Simulation summary

Formula	Space group	System	Method	Remark	Result
amorphous In-Zn mixed oxide with a molar In-to-Zn ratio of 1:5	-	Zn atom (bonded to 4 O; 3.83 Å from the defect) at interstitial H (charge +1; as a hydroxyl; nearest metals Zn at 2.3 Å, Zn at 2.3 Å, Zn at 2.6 Å, Zn at 2.6 Å and Zn at 2.7 Å)	r²SCAN	not checked against measurements; a learned potential made the glass; without the cell's charged background, about 0.2 eV higher per unit of positive charge; with the core hole its sign may differ	initial-state Zn 1s core-level binding energy shift relative to the Zn average in the defect-free film -0.32 eV; initial-state ΔBE(Zn 1s) vs. the same atom without the defect -0.12 eV
regular C–O bond in the interfacial region of SiO₂ on 4H-SiC(11̄00)	-	0.4 Å into the amorphous SiO2 from interface 1, total charge 0, reaction: C-O + H2O → C-OH + H-O	HSE	one path at one site in one model; may include a change elsewhere in the stack; more than one step, with one saddle converged; not checked against measurements	transition-state energy relative to the isolated neutral site and gas-phase H₂O 2.77 eV
GaP (F-43m) with Se on 6.25% of the P sites (1.5×10²¹ cm⁻³)	-	periodic array of neutral dopants, at the undoped r2SCAN lattice	r²SCAN	not checked against measurements	spin-orbit correction to the Fermi energy measured from the conduction band minimum of the undoped host with rigid bands at the same electron density 0.000 eV
cubic calcium fluoride	-	B in an interstitial position, ground-state configuration along the migration path	HSE	a rival form or path lies close; the supercell may bias an open shell's anisotropy; not checked against measurements	lowest principal value of the force dipole tensor at defect charge q = -1, Fermi level at the top of the valence band (positive when it dilates the crystal) 9.5 eV; median eigenvalue of Pij for q = -1 and EF = Ev (positive = lattice expansion) 14.3 eV; highest principal component of the elastic dipole tensor, P_max (charge state -1, Fermi level at the valence band maximum, positive for expansion of the host) 14.3 eV
F on O's site in amorphous In2O3	-	at an O site originally bonded to In at 2.10 Å, In at 2.18 Å, In at 2.21 Å, In at 2.22 Å	HISS	a learned potential made the glass; not checked against measurements; one site in one model; one of its charges may have a lower form; includes a lasting rearrangement of the glass	(+/−) CTL below the CBM -1.01 eV
HCOOH(ads) → HCOO(ads) + H(ads) on acetylacetonate-covered Ru(0001) (2.5 ligands/nm²)	-	1.59 nm² cell, acac: acetylacetonate	RPBE//rev-vdW-DF2	the clean surface's cell may differ in width; the top lies below the separated reactants or products	transition-state destabilization relative to the clean surface, both energies referenced to the gas (positive = less stable) 0.24 eV
layered hexagonal (held flat) AlN with Si on 4.17% of the cation sites and C on 4.17% of the anion sites	-	stress-free, one quasi-random Al46Si2C2N46 cell	DFT-LDA	not checked against measurements	energy relative to the wurtzite phase 207.5 meV per formula unit
W–O bond-breaking step in the wet etching of WO₃ (modeled by the WO₂(OH)-OWO₂OH cluster) by aqueous HO₂⁻ with retention of the etchant's O–O bond	-	3 additional explicit water molecules, 1 M etchant, pathway in which the metal first binds the incoming group	ωB97M-V/C-PCM//B3LYP-D4	this method missed its lab check; the change with temperature is unreliable; the metal has fewer neighbors than in many solids, so may react far more easily than its film; the metal may hold too few waters; ωB97M-V's barriers on metals are below measured ones; forms with a further bridge, which can be much lower, were left out	log10 of the pseudo-first-order Eyring rate constant per bond in s⁻¹ at 80 °C and 1 mol/L etchant 5.5
ZrSiO₄ (zirconium silicate)	I4₁/amd	complex of N on the O site and F on the O site, charge -1, spin 1/2, about Cs symmetry, nucleus: Zr with 7 O at 2.15 to 2.32 Å and 1 F at 2.26 Å, with the most spin	HSE	this charge is never the stable one	N↑ − N↓ in the atom's Voronoi cell 0.728 electrons; site-projected net spin of s character (PAW sphere) 0.067 electrons; integrated p spin density inside the atomic PAW sphere -0.004 electrons; Nd↑ − Nd↓ in the atom's PAW sphere 0.584 electrons; f-orbital spin population in the atom's PAW sphere 0.001 electrons
holmium-doped tetragonal ZrO₂ (space group P42/nmc) with Ho on 6.25% of its cation sites and compensating vacancies on 1.56% of its O sites	-	no applied stress, one SQS realization with cell contents Zr₃₀Ho₂O₆₃	r2SCAN+rVV10	not checked against measurements	mean high-frequency relative permittivity 5.05
a bilayer of HfSSe (S-Hf-Se from the bottom) on GaSe in AbbA CaB stacking	-	sites lettered from the bottom, anions in capitals, strained to a common lattice	optB86b-vdW	not checked against measurements	potential step ΔV (upper minus lower vacuum) -6.6 mV; wavenumber of the rigid-layer shear mode 10.8 cm^-1; LB mode frequency (rigid-layer approximation) 26.0 cm^-1
amorphous In-Ga mixed oxide with a molar In-to-Ga ratio of 1:2	-	O atom (bonded to 3 Ga; 2.70 Å from the defect) at an O vacancy holding one H (charge +1; as H on metal; the missing O was bonded to 1 In and 3 Ga; nearest metals Ga at 1.9 Å, Ga at 1.9 Å, Ga at 2.4 Å, In at 2.7 Å and Ga at 3.2 Å)	LAK on r2SCAN geometries	such values missed their lab check; a learned potential made the glass	C_Q (e²qQ/h) of ¹⁷O 5.83 MHz
amorphous phase of Si₂N₂O	-	reaction Si-O + CH3OH → Si-OCH3 + H-O of one molecule with one Si-O bond, scission of a representative 1.64 Å bond, with 1 O and 3 N around the attacked silicon and 2 Si subtending 114° at the leaving oxygen	rev-vdW-DF2 on r2SCAN+rVV10 geometries	the same calculation in r2SCAN+rVV10 missed its lab check on reaction energies; a learned potential made the glass; other bonds change too; the attacked bond doesn't fully break	ΔEr with respect to the isolated gas molecule and the empty glass host (exothermic if < 0) 2.69 eV
adsorbate-free AlN(101̄0)	-	band of the antisymmetric N-C stretch of CH3 bonded to N (the highest in wavenumber of 3 such; one mode per cell) at the reacting site after the step Hf(NMe2)4 → Hf(NMe2)3* + NMe2*, 0.9 nm² surface cell	GGA-PBEsol	the product may have lower forms	harmonic vibrational frequency 1179 cm^-1
amorphous Al2O3 with 7.2 OH per nm²	-	N atom (bonded to 2 C and Hf; accepting an H bond from O; one of 4 alike) of intact adsorbed Hf(NEt2)4, coverage 0.45 per nm²	HSE06 ΔSCF on r2SCAN+rVV10 geometries	its lab check passed, but had no case like this; one small patch, and a learned potential made the glass; the surface is metastable, as it has a lower form; at best metastable, as a reacted form is lower	binding energy Eb of the nitrogen 1s level with respect to the vacuum level of the surface without adsorbates (calibrated to one measured line) 401.79 eV
NiSi (nickel monosilicide)	Pnma	La on the Si site	optB86b-vdW on r2SCAN geometries	not checked against measurements; may not be converged with the cell's size	solution energy of La relative to bulk La and bulk Si 2.31 eV
aminated (001) surface of monoclinic HfO₂ with 3.8 bridging NH₂ and 3.8 bridging OH groups per nm²	-	F atom (bonded to B) of intact adsorbed BF3, surface coverage 0.95 nm⁻²	r2SCAN ΔSCF on r2SCAN+rVV10 geometries	not checked against measurements; the surface is metastable, as it has a lower form	ΔBE(F 1s) vs. F bonded to B in BF₃(g) -4.34 eV; F 1s binding-energy shift excluding final-state relaxation, relative to F bound to B in gaseous BF₃ -2.66 eV; electronic relaxation part of the fluorine 1s XPS shift, referenced to F attached to B in BF₃ vapour -1.68 eV
zincblende cadmium telluride	F4̄3m	complex of P on the Te site and P on the Te site, defect charge +1, point group C2v	HSE06 at r2SCAN's lattice	-	phosphorus–phosphorus bond distance in the defect centre (cell of 64 sites, Brillouin zone sampled at one point) 2.161 Å
rhombohedral LaAlO3	R-3c	Ti on Al's site, charge +1, atom: O with 1 Al at 1.91 Å, 1 Ti at 1.94 Å and 4 La at 2.53 to 2.94 Å, 1.9 Å from the defect	r²SCAN	-	ground-state Bader charge of O -1.41 e; change in O Bader charge relative to the perfect crystal 0.14 e
zincblende boron nitride	-	complex of C on the B site and Be on the B site, lowest-energy structure taken separately for each charge	HSE	not checked against measurements	lowest principal value of the force dipole tensor at defect charge q = 0 (positive when it dilates the crystal) 1.7 eV; second-largest principal component of the elastic dipole tensor for charge state 0 (positive if the defect expands the lattice) 2.5 eV; elastic dipole tensor, max. principal value (q = 0, > 0 for expansion) 3.5 eV
Si(100)-(2×1), with one NH2 and one H on each dimer, and every NH2 on the same side of the row	-	band of the wag of NH2 bonded to Si (2 modes per cell) at the reacting site before the step N-H* + Hf(NEtMe)4 → N-Hf(NEtMe)3* + HNEtMe, 1.2 nm² cell	GGA-PBEsol	not checked against measurements; rough, from few k-points	IR intensity per cell summed over both in-plane directions 450 km/mol
8-formula-unit perovskite BaTiO₃ supercell with 1 Bi_Ba and 1 K_Ba	-	lowest-energy configuration located, stress-free, space-group symmetry P4mm, apc ≤ bpc ≤ cpc, clamped single domain at 0 K	DFT-LDA	the same calculation in r2SCAN+rVV10 missed its lab check; functionals give different space groups; the cell is polar, so this may be a frozen ferroelectric's response	differential permittivity along b averaged over fields from −1 to +1 MV/cm 157; change in polarization along b on applying 1 MV/cm 13.85 μC/cm2; ESD at 1 MV/cm along b 5.34 J/cm³
a shorted capacitor of polar (Pca21) HfO2 (111) between Ru(0001) electrodes	-	6 cation planes thick, hcp Ru strained to fit the film, abrupt single-domain model, polarization counted from cubic fluorite, with 1 O added for each outermost cation at its top interface, polarized away from the top interface	r2SCAN+rVV10	the same calculation in HSE06 missed its lab check	EC − EF at the interface that the polarisation points away from 3.00 eV; electron Schottky barrier height with polarization pointing toward the interface 2.32 eV; Φp (P pointing away from the interface) 1.87 eV; hole barrier height for polarization directed toward the interface 2.55 eV
CH₂CH(ads) → C₂H₂(ads) + H(ads) on HfSi(210) (Si termination, b < c < a setting)	-	-	optB88-vdW//rev-vdW-DF2	the same calculation in rev-vdW-DF2 missed its lab check	activation energy from the adsorbed reactant 1.11 eV